Computed values

At the HSE06 + SOC level, n-type carriers in shandite-type SnInCo3S2 shows a Seebeck coefficient α for a doping density of 1e+18/cm³ at 600 K of -117 uV/K, a Seebeck coefficient α for a doping density of 1e+19/cm³ at 600 K of -596 uV/K, a Seebeck coefficient α for a doping density of 1e+20/cm³ at 600 K of -416 uV/K and a Seebeck coefficient α for a doping density of 1e+21/cm³ at 600 K of -222 uV/K.

According to HSE06 + SOC, n-type carriers in ScAgSrS3 (space group P2_1/m) has a Seebeck coefficient α for a doping density of 1e+18/cm³ at 900 K of -582 uV/K, a Seebeck coefficient α for a doping density of 1e+19/cm³ at 900 K of -385 uV/K, a Seebeck coefficient α for a doping density of 1e+20/cm³ at 900 K of -195 uV/K and a Seebeck coefficient α for a doping density of 1e+21/cm³ at 900 K of -53 uV/K.

At the HSE06 + SOC level, n-type carriers in Ti3MgLa2Sr2O12 (space group P1) shows a Seebeck coefficient α for a doping density of 1e+18/cm³ at 600 K of -618 uV/K, a Seebeck coefficient α for a doping density of 1e+19/cm³ at 600 K of -419 uV/K, a Seebeck coefficient α for a doping density of 1e+20/cm³ at 600 K of -221 uV/K and a Seebeck coefficient α for a doping density of 1e+21/cm³ at 600 K of -49 uV/K.

According to DFT (r2SCAN), ordered Sr0.25Ca0.75HfO3 (space group Pm) has a highest longitudinal-optic (LO) polar mode frequency of 798 cm⁻¹.

At the DFT (r2SCAN) level, Ba2AgTeO6 (space group I4/m) shows a vib. free energy (50 K) of 52 meV/atom, a vib. free energy (100 K) of 49 meV/atom, a vib. free energy (200 K) of 35 meV/atom, a vib. free energy (298 K) of 12 meV/atom, a vib. free energy (600 K) of -96 meV/atom and a vib. free energy (1000 K) of -297 meV/atom.

According to DFT-PBEsol, ScMnPt6 (space group P4/mmm) has an electron-phonon coupling strength in the minority spin channel of 0.31 and a transport e-ph coupling strength of minority-spin electrons of 0.32.

At the r²SCAN+rVV10 and r²SCAN level, Mo3WTe4Se4 (space group P3m1) shows a vibrational frequency with the highest IR intensity of 242 cm⁻¹, an IR intensity of the most intense mode of 292 km/mol, a total IR intensity of 730 km/mol and a highest longitudinal-optic (LO) polar mode frequency of 343 cm⁻¹.

At the DFT-PBEsol level, Fe2Al (space group P-3m1) shows an a-axis resistivity at 300 K of 7.3 μΩ·cm and a resistivity ρc at T = 300 K of 9.8 μΩ·cm.